DFT results

Calculations on a surface Ru atom (bonded to 6 Al and 4 Ru, and to Hf of the adsorbate; 0.1 Å below the adsorbate-free surface's top heavy atom) beside reacted HfCl4 (split into Cl3Hf (on Al and Ru) and Cl (on Al and Ru)) on clean (110)-oriented RuAl surface (coverage 1.00 per nm²) with PBEsol ΔSCF on r²SCAN+rVV10 geometries (remark: its lab check passed, but had no case like this; other products may be lower) yield a XPS chemical shift of Ru 3d5/2 from the substrate component of 0.14 eV.